First-principles data

Sr replacing Pb at the 180° (110) DW in tetragonal-phase PbTiO3 (epitaxially strained to SrTiO3 (a and b fixed), charge state q = 0, defect at fractional coordinates (0, 0, 0) of the non-polar parent cell, one defect per 91 Å² of wall) was studied in r2SCAN+rVV10 (remark: not checked against measurements), where its binding energy to the wall (positive if they attract) equals 0.096 eV and its size of its energy difference between the two domains equals 0.000 eV.

Re on Mg's site in MgO (Fm-3m) (charge +3, spin 1, about D4h symmetry, nucleus: O with 6 Mg at 2.03 to 2.13 Å, 4.69 Å from the atom with the most spin, mean of 8 alike) was studied in r2SCAN on HSE06 geometries, where its quadrupole coupling eQVzz/h of ¹⁷O equals -0.19 MHz and its net spin on the atom (in its Voronoi cell) equals 0.001 electrons.

Within DFT (r2SCAN), K_W substitutional defect in amorphous W64B20N16 (averaged over sites) (remark: not checked against measurements; a learned potential made the glass; only 1 site gave a value; sites were chosen for an easy hop of the host's atom) is found to have a binding energy to a neighbouring W vacancy (positive if they attract) of 1.32 eV.

Within ωB97X-D3(BJ), Sb(N(CH3)2)3 + AlH3 → SbH(N(CH3)2)2 + AlH2(N(CH3)2) (gas phase) is found to have an activation entropy at 298 K and 1 bar (from separated reactants, singlet path) of -171.1 J/(mol K) and a zero-point contribution to the activation enthalpy (from separated reactants, singlet path) of 12.3 kJ/mol.

water attack on cluster-modeled GeO2 (Ge(OH)3-OGe(OH)3) with Ge-O bond rupture in aqueous solution (associative reaction in pure water with 6 more waters included explicitly, alternative to the lowest route found) was studied in ωB97M-V/C-PCM//B3LYP-D4 (remark: this method missed its lab check), where its Gibbs energy barrier at 25 °C (largest rise from the reactants or any minimum reached first) equals 46.9 kJ/mol.

Within ωB97M-V/C-PCM//B3LYP-D4, the Si(OH)3(N(SiH3)2) → Si(OH)3(OC(O)(CH3)) step in water (CH3COOH consumed, SiH3(NHSiH3) produced) (undissociated solutes at 1 mol L⁻¹ in pure water, no explicit solvent molecules) (remark: checked against only a few measurements) is found to have a Gibbs energy of reaction at 25 °C of -18.8 kJ/mol.

Within B2GP-PLYP-D3(BJ)//ωB97X-D3(BJ), the gas-phase dissociative ionization e⁻ + Bi(NMe2)3 → Bi(NMe2)2 + NMe2⁺ (rearranged) + 2 e⁻ (remark: not checked against measurements) is found to have a thermochemical threshold energy at 0 K of 7.71 eV.

the reaction Ni(iPr-dad)2* → Ni(CH3CH(CH3)NCHCHNC(CH3)CH3)(iPr-dad)* + H* on Al/Ni-terminated NiAl(110) precovered with 0.6 iPr-dad per nm² (1.64 nm² cell, iPr-dad: 1,4-diisopropyl-1,4-diazabutadiene) was studied in harmonic transition-state theory on RPBE//rev-vdW-DF2 (remark: may be too fast, as any rise to the separated fragments isn't counted; the reactant is unbound in this method, so this means little), where its log10 of the forward rate constant in s⁻¹ (200 °C) equals -2.5, its log10 of the forward rate constant in s⁻¹ (300 °C) equals 0.0 and its log10 of the forward rate constant in s⁻¹ (400 °C) equals 1.8.

SiH3Cl* → SiH2Cl* + H* on the Si-terminated tetragonal WSi2(112) surface with 4.0 N(CH3)2/nm² preadsorbed (A = 1.24 nm²) was studied in harmonic transition-state theory on optB88-vdW//rev-vdW-DF2 (remark: the same calculation in rev-vdW-DF2 missed its lab check on clean surfaces' barriers), where its log10 of the forward rate constant in s⁻¹ (200 °C) equals 3.8, its log10 of the forward rate constant in s⁻¹ (300 °C) equals 5.1, its log10 of the forward rate constant in s⁻¹ (400 °C) equals 6.1, its log10 of the backward rate constant in s⁻¹ (300 °C, per site at unit coverages) equals 1.1 and its log10 of the reaction probability per collision from the gas (300 °C, if the layer doesn't block it) equals -6.8.

The etch step *HfF + HF(g) → *HfF-F + H (on 1 O), where F is shared with Hf (HF splitting its H-F bond; once the site has reacted with 1 HF) on adsorbate-free m-HfO2(-111) (cell area 1.31 nm²) was studied in r2SCAN+rVV10 (remark: the saddle covers only a later part of the step), where its Bader charge of the reacting Hf atom at the transition state equals 2.77 e, its Bader charge of the reacting O atom at the transition state equals -1.32 e, its Bader charge of the reacting F atom at the transition state equals -0.78 e and its Bader charge of the reacting H atom at the transition state equals 0.63 e.

The reaction GeH3CH3(g) → GeH2CH3* + H* (dissociative adsorption) at facing atoms of two dimer rows (bare Si and bare Si) on clean Si(001)-(2×1) (surface supercell of 2.36 nm²) was studied in transition-state theory on r2SCAN+rVV10 (remark: this method missed its lab check on barriers; a state with two lone dangling bonds may have a lower, spin-polarized form; the saddle may be that of another motion), where its log10 of the rate constant of crossing the barrier in s⁻¹ (from the adsorbed state, 1000 °C) equals 11.7.

an MFM capacitor at V = 0 (film: Pca21 ZrO2 (001), both electrodes: W (110)) (8 cation planes thick, bcc W strained to fit the film, abrupt single-domain model, polarization counted from cubic fluorite, with 1/2 N added for each outermost cation at its top interface, polarized toward the top interface) was studied in r2SCAN+rVV10 (remark: not checked against measurements; includes any change in the interface's reconstruction), where its energy change from the stoichiometric interface (relative to N2 at 0 K, uncorrected) equals -2.27 eV per N added.